Simulation summary

| crystal | space group | system | functional | result |
|---|---|---|---|---|
| Zr5TaC2N4 | P-6m2 | neutral Ta vacancy, 48-atom cell | DFT (PBEsol) | D(E) averaged from about 0.4 eV below to about 0.4 eV above E$_{F}$ 0.269 states/eV per atom |
| CoFeSi(010) surface | Pnma | 3.7 Å film | DFT (PBEsol) | average nearest-neighbor distance ⟨d$_{NN}$⟩ 2.373 Å; extent of the slab's atomic coordinates along the surface normal 2.227 Å; minimum interatomic distance 2.359 Å |
| HfPd5Al | P4/mmm | Pt substituting for Pd (12-fold site), 1 in 20 | HSE06 hybrid DFT | D(E) averaged from about 0.4 eV below to about 0.4 eV above E$_{F}$ 0.150 states/eV per atom |
| Li2HCl | R-3m | (11-20) surface, 11.6 Å film | r2SCAN meta-GGA | surface energy per unit area 0.31 J/m2 |